Computed values

formula & space group & method & result \\
\hline
LuF$_3$ & P6$_3$/m & r2SCAN+rVV10 & V/N 12.4 A^3/atom \\
Cs$_2$PoO$_3$ & P6$_3$ & DFT-r2SCAN & ρ$_{calc}$ 5.34 g cm⁻³; energy above the lowest-energy combination of other phases 19 meV per atom; atomization energy per atom 3.41 eV/atom \\